## ordered Hf0.625Zr0.375C [P3m1, No. 156], Ta at the Zr position (Ta_Zr) (site 2 of 3), 1 in 9
r2SCAN results
remark: doubtful
density of states within about 0.4 eV of the Fermi energy: 0.227 states/eV per atom

## Pd13Sn2 [P-1]
MGGAC results
density of states within about 0.4 eV of the Fermi energy: 0.929 states/eV per atom

## BaAg2CuF8 [I-4, No. 82], neutral Ag vacancy (V_Ag) (4-fold site), 24-atom cell
r2SCAN+rVV10 results
density of states within about 0.4 eV of the Fermi energy: 0.144 states/eV per atom
spin polarisation near the Fermi level: -86.69 %
net spin magnetisation per cell: 1 Bohr magnetons
largest atomic spin magnetic moment: 0.427 Bohr magnetons

## TaSnPt2Se8 [Pm, No. 6]
r2SCAN results
density of states within about 0.4 eV of the Fermi energy: 0.235 states/eV per atom

## Ti4GaGe7 [C2, No. 5], neutral Ga-on-Ge antisite defect (Ga_Ge) (site 5 of 5), 48-atom cell
HSE06 results
density of states within about 0.4 eV of the Fermi energy: 0.233 states/eV per atom

## TaFe2Ni9 [P4/mmm, No. 123], neutral Ni vacancy (V_Ni) (site 3 of 4), 48-atom cell
r2SCAN results
density of states within about 0.4 eV of the Fermi energy: 0.545 states/eV per atom
spin polarisation near the Fermi level: -45.69 %
net spin magnetisation per cell: 41.13 Bohr magnetons
largest atomic spin magnetic moment: 3.334 Bohr magnetons

## Sr2AuCu3Sn4 [P-4m2], neutral Sn vacancy (site 1 of 3), 30-atom cell
PBEsol results
density of states within about 0.4 eV of the Fermi energy: 0.422 states/eV per atom

## CuGe [P63/mmc]
HSE06 results
density of states within about 0.4 eV of the Fermi energy: 0.274 states/eV per atom

## Nb2W3Mo2 [R-3m, No. 166], neutral Mo-on-Nb antisite defect (Mo_Nb), 28-atom cell
HSE06 results
density of states within about 0.4 eV of the Fermi energy: 0.353 states/eV per atom

## Ca3Mg4 [P6_3/m, No. 176], neutral Ca self-interstitial (Ca_i), 28-atom cell
r2SCAN results
density of states within about 0.4 eV of the Fermi energy: 0.709 states/eV per atom

## Zr3Nb2Ge3 [P6_3/mcm, No. 193]
HSE06 results
density of states within about 0.4 eV of the Fermi energy: 0.448 states/eV per atom

## Ir4PtCu [Amm2, No. 38]
r2SCAN+SOC results
density of states within about 0.4 eV of the Fermi energy: 1.134 states/eV per atom

## Zr2FeSi2 [C2/m, No. 12], neutral Fe vacancy (V_Fe), 30-atom cell
LDA results
density of states within about 0.4 eV of the Fermi energy: 0.663 states/eV per atom

## gamma-Nb4N3 [I4/mmm], Ce substituting for Nb (4-fold site), 25% Ce
PBEsol+SOC results
density of states within about 0.4 eV of the Fermi energy: 0.888 states/eV per atom

## Ti2Ag [I4/mmm, No. 139], Cd at the Ti position (Cd_Ti), 10% Cd
HSE06 results
density of states within about 0.4 eV of the Fermi energy: 0.448 states/eV per atom

## TiVMo6 [P4/mmm, No. 123]
r2SCAN results
density of states within about 0.4 eV of the Fermi energy: 0.621 states/eV per atom

## TaSn2S2Se4 [P3m1], neutral Ta vacancy, 36-atom cell
HSE06+D3(BJ) results
density of states within about 0.4 eV of the Fermi energy: 0.157 states/eV per atom

## V2TiMoS8 [Pmm2, No. 25]
MGGAC results
density of states within about 0.4 eV of the Fermi energy: 0.353 states/eV per atom
spin polarisation near the Fermi level: 23.49 %
largest atomic spin magnetic moment: 0.948 Bohr magnetons

## Ta3B4 [Immm, No. 71], Ru at the Ta position (Ru_Ta) (7-fold site), 1 in 15
HSE06 results
density of states within about 0.4 eV of the Fermi energy: 0.246 states/eV per atom

## Sc2PdAg [Fm-3m, No. 225], neutral Pd vacancy (V_Pd), 32-atom cell
PBEsol results
density of states within about 0.4 eV of the Fermi energy: 0.886 states/eV per atom

## TiIrAl3 [Pm-3m, No. 221], neutral interstitial H atom (H_i), 30-atom cell
PBEsol results
density of states within about 0.4 eV of the Fermi energy: 0.823 states/eV per atom
spin polarisation near the Fermi level: 26.19 %
net spin magnetisation per cell: 4.082 Bohr magnetons
largest atomic spin magnetic moment: 0.412 Bohr magnetons

## ordered W0.5Mo0.5Rh [Pmm2, No. 25], neutral Mo vacancy (V_Mo), 32-atom cell
TM results
density of states within about 0.4 eV of the Fermi energy: 0.842 states/eV per atom

## Sc3Pd2Cu [P-3m1, No. 164]
HSE12 results
density of states within about 0.4 eV of the Fermi energy: 0.483 states/eV per atom

## Sr4Au3Bi [I4/mmm, No. 139], neutral Au vacancy (V_Au) (8-fold site), 32-atom cell
r2SCAN results
density of states within about 0.4 eV of the Fermi energy: 0.503 states/eV per atom